formula & symmetry & case & theory & remark & result \\
\hline
CoNb$_{2}$ & I4/mcm & - & BEEF-vdW & - & lowest optical phonon at the zone centre (negative if imaginary) 135.6 cm⁻¹ \\
Pt$_{2}$Si & I4/mmm & ε$_{biax}$ = -2.4% in the (100) plane & PET-OMAD-S (machine-learned potential) & doubtful & energy relative to the unstrained cell 14.66 meV/atom; mean in-plane stress, positive in tension -6.964 GPa \\
GaPt$_{2}$Ag$_{4}$Si & P-6m2 & - & r²SCAN+rVV10+SOC & - & volume 17 Å³ per atom \\
BaBiSbO6 & P312 & - & PET-OMat-S (machine-learned potential) & - & volume 17 Å³ per atom \\
MoLi$_{3}$O$_{3}$F$_{3}$ & R3 & ε$_{biax}$ = +1% in the (0001) plane & r²SCAN & - & energy relative to the unstrained cell 0.930 meV/atom; mean in-plane stress, positive in tension 1.443 GPa \\
cubic antiperovskite Mg$_{3}$NSb & - & - & GGA-PBEsol & - & formation energy -0.7 eV per atom \\
GaAl$_{3}$In$_{2}$As$_{4}$P$_{2}$ & Cm & - & evGW@r²SCAN & - & calculated smallest direct gap 1.666 eV \\
ZnRh$_{2}$Ir & Cmmm & - & GGA-PBEsol & - & density of states within about 0.2 eV of the Fermi level 0.863 states/eV per atom; mean Fermi velocity 4.415 10⁵ m/s; shear modulus (Hill average) 123.2 GPa; Young's modulus (Hill average) 320.6 GPa; Poisson's ratio (Hill average) 0.301; longitudinal speed of sound in a polycrystal 5.525 km/s \\
ZnRh$_{3}$ & P4/mmm & - & HSE06 & doubtful & mean Fermi velocity 4.761 10⁵ m/s \\
orthorhombic SnCd$_{2}$O$_{4}$ & - & - & SCAN+rVV10 & - & calculated smallest direct gap 0.997 eV \\
AgBa$_{2}$ & P-3m1 & - & HSE06 & - & density of states within about 0.2 eV of the Fermi level 0.909 states/eV per atom; mean Fermi velocity 4.034 10⁵ m/s; shear modulus (Hill average) 4.40 GPa; Young's modulus (Hill average) 11.55 GPa; elastic constant C11 18.48 GPa; elastic constant C12 6.32 GPa \\
Bi$_{3}$CuO$_{6}$ & P2/m & - & GGA-PBEsol & doubtful & mean electronic relative permittivity 10.14; long-wavelength refractive index (mean over directions) 3.184 \\
Zr2TaSiC4 & P3m1 & +3% biaxial strain in the (11-20) plane, other dimensions held & HSE06 & - & density of states within about 0.2 eV of the Fermi level 0.384 states/eV per atom; energy relative to the unstrained cell 30.43 meV/atom; mean in-plane stress, positive in tension 10.80 GPa \\
CaSrBa$_{2}$Te$_{4}$ & P2/m & - & r²SCAN & doubtful & electron effective mass 0.38 electron masses \\
In$_{2}$YNaBr$_{6}$ & R3 & - & SevenNet-0 (machine-learned potential) & - & elastic constant C44 4.96 GPa; Poisson's ratio (Hill average) 0.386; longitudinal speed of sound in a polycrystal 2.485 km/s; transverse speed of sound in a polycrystal 1.070 km/s; elastic Debye temperature 108.8 K \\
CsBr$_{2}$ & C2/m & - & GW (G0W0 from r²SCAN) & - & calculated smallest direct gap 4.044 eV \\